We ran r2SCAN meta-GGA on Lu5Pd2Sb in I4/mcm, no. 140 and found that its N(EF) is 0.44 per eV per atom.
We ran r2SCAN meta-GGA on Y4Ni3Pt in Pmm2, no. 25 and found that its N(EF) is 0.73 per eV per atom.
When SrZn5 in P6/mmm, no. 191 is calculated with r2SCAN meta-GGA, the N(EF) is 0.33 per eV per atom.
When MnCo3Zn2 in Cmmm, no. 65 is calculated with r2SCAN meta-GGA, the N(EF) is 0.67 per eV per atom.
When Rb2Au2Sn in C2/c is calculated with r2SCAN meta-GGA, the N(EF) is 0.22 per eV per atom.
When Mg8NiRh2 in C2/m, no. 12 is calculated with r2SCAN meta-GGA, the N(EF) is 0.35 per eV per atom.
We ran r2SCAN meta-GGA on VFe3Al2 in Cmmm, no. 65 and found that its N(EF) is 0.62 per eV per atom.
We ran r2SCAN meta-GGA on Eu2Mn5Al12 in R-3m, no. 166 and found that its N(EF) is 0.46 per eV per atom.
We ran r2SCAN meta-GGA on NaSrB12 in Fm-3m, no. 225 and found that its N(EF) is 0.11 per eV per atom.
We ran r2SCAN meta-GGA on NiRh5S8 in F-43m, no. 216 and found that its N(EF) is 0.66 per eV per atom.
We ran r²SCAN+rVV10 on BaNiSb2 in Cmcm, no. 63 and found that its N(EF) is 0.35 per eV per atom.
When SrCa2LaPt in P4/mmm is calculated with r2SCAN meta-GGA, the N(EF) is 0.56 per eV per atom.
We ran r2SCAN meta-GGA on La2RhSi2 in C2/m, no. 12 and found that its N(EF) is 0.79 per eV per atom.
When L12 Ni3Ge in Pm-3m is calculated with r2SCAN meta-GGA, the N(EF) is 0.53 per eV per atom.
When Y2Pt3CuSn4 in P-4m2, no. 115 is calculated with r2SCAN meta-GGA, the N(EF) is 0.38 per eV per atom.
When Nb7As4 in C2/m, no. 12 is calculated with r2SCAN meta-GGA, the N(EF) is 0.54 per eV per atom.
We ran r2SCAN meta-GGA on Co2GaAl in P4/mmm and found that its N(EF) is 0.29 per eV per atom.
We ran r2SCAN meta-GGA on CoRuIr in Imm2, no. 44 and found that its N(EF) is 1.02 per eV per atom.
We ran r2SCAN meta-GGA on Ni3S2 in Cmcm, no. 63 and found that its N(EF) is 0.50 per eV per atom.
When Ca2Ag15In2 in R-3m, no. 166 is calculated with r2SCAN meta-GGA, the N(EF) is 0.36 per eV per atom.
We ran r2SCAN meta-GGA on YPt2GaGe in P4/nmm, no. 129 and found that its N(EF) is 0.50 per eV per atom.
We ran r2SCAN meta-GGA on Fe3GaAl in R-3m and found that its N(EF) is 0.47 per eV per atom.
When BaPd2In2 in P4/nmm, no. 129 is calculated with r2SCAN meta-GGA, the N(EF) is 0.54 per eV per atom.
We ran r2SCAN meta-GGA on Ca2Pd9Ga3 in C2/c and found that its N(EF) is 0.39 per eV per atom.